* Be13C5N2 [I-4m2, #119]: DFT-r2SCAN E_f -0.46 eV/atom
* Ir2FeLa2 [Cmce, #64]: DFT-r2SCAN atomic volume 21.8 Å³/atom
* Ni4Li2O5 [P-3m1, #164]: r²SCAN+U+rVV10 shear modulus μ 99 GPa, E 250 GPa
* Cs2WO4 [Pnma], start: r²SCAN: G0W0 from r²SCAN minimum direct G0W0 band gap (r2SCAN starting point) 7.47 eV, energy difference between the lowest direct and fundamental quasiparticle gaps (G₀W₀, r²SCAN starting point) 0.00 eV
* BeCdTe2 [Pna2_1, #33]: r²SCAN+rVV10 minimum directional electron effective mass 0.19 m_0, largest principal value of the conduction-band effective mass tensor 1.37 m_0, energy separation to the next conduction band at the CBM 0.02 eV, closest approach in energy of the next band to the lowest conduction band in the vicinity of the CBM 0.00 eV, energy separation between the CBM and the opposite-spin conduction band edge 0.00 eV, smallest principal effective mass of holes 0.50 m_0
* KB3CN2 [Cmcm, #63]: DFT-HSE06 computed bandgap energy 1.22 eV
* Au2CuTi3 [P2_1/m, #11]: DFT-r2SCAN net spin moment 0.00 Bohr magnetons per atom
* PrRu2Si2 [I4/mmm]: DFT-r2SCAN intrinsic resistivity at 300 K 14.4 uOhm cm